Simulation summary

Compound & Symmetry & System & Theory & Remark & Maximum zone-center phonon frequency (no LO-TO splitting) [cm-1] \\
\hline
Tl$_{4}$Fe$_{5}$Mn & #123 & - & PET-OMat-S (machine-learned potential) & doubtful: it relaxed to a cell whose proportions differ from the given one's by over 8%; without LO-TO splitting & 258 \\
PdCo$_{5}$Ge$_{3}$ & #38 & - & MACE-MPA-0 (machine-learned potential) & without LO-TO splitting & 311 \\
Ba3TaO6 & C2/m & - & MACE-MPA-0 (machine-learned potential) & without LO-TO splitting & 665 \\
InZn$_{2}$PN$_{4}$ & #82 & - & MACE-MPA-0 (machine-learned potential) & without LO-TO splitting & 783 \\
C$_{3}$H$_{3}$N$_{3}$S$_{3}$ & #2 & - & rVV10 & without LO-TO splitting & 3230 \\
IFCl2 & P-1 & - & vdW-DF-C09 & without LO-TO splitting & 484 \\
C$_{5}$H$_{10}$N$_{2}$O$_{6}$ & #4 & pressure: 2 GPa & CHGNet 0.3.0+D3(BJ) (machine-learned potential) & doubtful: it relaxed to a cell whose proportions differ from the given one's by over 8%; without LO-TO splitting & 3457 \\
Fe$_{2}$NpSi$_{2}$ & #139 & under biaxial strain of +4.5% in the (001) plane, other dimensions fixed & MACE-MPA-0 (machine-learned potential) & without LO-TO splitting & 330 \\
CaSc2FeO6 & R-3 & - & CHGNet 0.3.0 (machine-learned potential) & without LO-TO splitting & 526 \\
C5FeS5 & C2/c & - & rVV10 & without LO-TO splitting & 1371 \\
Au$_{3}$Cu$_{3}$Ni$_{2}$ & #10 & - & EAM (force field) & without LO-TO splitting & 225 \\
Sn$_{2}$AuPd$_{9}$ & #123 & - & DFT-r2SCAN & without LO-TO splitting & 201 \\
AlIn$_{2}$N$_{2}$As & #156 & - & PET-OMAD-S (machine-learned potential) & without LO-TO splitting & 710 \\
Ca3In2O6 & I4/mmm & - & MACE-MPA-0 (machine-learned potential) & without LO-TO splitting & 638 \\
Mo3AlC2 & P63/mmc & - & DFT-PBEsol & without LO-TO splitting & 660 \\
C$_{10}$H$_{6}$N$_{4}$O$_{4}$ & #69 & pressure: 1.5 GPa & HSE06+D3(BJ) & without LO-TO splitting & 3249 \\
FeV$_{11}$ & #71 & - & PET-OMat-S (machine-learned potential) & without LO-TO splitting & 283 \\
HfNi4Au & F-43m & - & SevenNet-l3i5 (machine-learned potential) & without LO-TO splitting & 337 \\
TaAsTe & P4/nmm & - & MACE-MPA-0 (machine-learned potential) & without LO-TO splitting & 222 \\
ZnSrOTe & #186 & - & MACE-MPA-0 (machine-learned potential) & without LO-TO splitting & 555 \\
ZnPdRhHf & #119 & - & PET-OMat-S (machine-learned potential) & without LO-TO splitting & 179 \\
Al$_{4}$Ni$_{3}$ & #166 & - & MACE-MPA-0 (machine-learned potential) & without LO-TO splitting & 300 \\
SrBa$_{2}$S$_{3}$ & #164 & - & PBEsol+D3(BJ) & without LO-TO splitting & 260 \\
Sn$_{2}$Ba$_{7}$Li$_{2}$P$_{12}$O$_{40}$ & #2 & - & DFT-PBEsol & without LO-TO splitting & 1222 \\
TiSe$_{2}$ & - & free-standing 2D crystal & DFT-r2SCAN & without LO-TO splitting & 314 \\
MgNa$_{2}$Br$_{2}$Cl$_{2}$ & #139 & - & DFT-PBEsol & without LO-TO splitting & 337 \\
Pd$_{6}$MnAl & #123 & - & DFT-PBEsol & without LO-TO splitting & 241 \\
NbCr3Al2C2 & P3m1 & - & DFT-PBEsol & without LO-TO splitting & 691 \\
HfAg$_{3}$NaTe$_{4}$ & #215 & - & SevenNet-l3i5 (machine-learned potential) & without LO-TO splitting & 185 \\
Cr2AgN & Pmmn & - & PET-OMat-S (machine-learned potential) & not the ground state; without LO-TO splitting & 557 \\
Cu$_{3}$Pt$_{4}$Co & #156 & - & EAM (force field) & without LO-TO splitting & 262 \\
ordered ZrAl$_{1.5}$Ga$_{0.5}$ & #69 & - & MACE-MPA-0 (machine-learned potential) & without LO-TO splitting & 444 \\